DFT results

We ran r2SCAN+rVV10 on Zr2MoSi6 (C222, no. 21) and found that its density of states within about 0.2 eV of the Fermi level is 0.240 states/eV per atom.